LiGaBr4, two-dimensional crystal | PBEsol | ionization potential (IP) 7.02 eV
WMoSe4, sheet | r2SCAN | ionization potential (IP) 5.45 eV
MgZnPI, two-dimensional crystal, uniaxial ΔL/L_0 = +3% along the in-plane direction orthogonal to a shortest lattice vector | PW91 (remark: doubtful) | ionization potential (IP) 3.12 eV
TlF, sheet | vdW-DF-cx | ionization potential (IP) 5.60 eV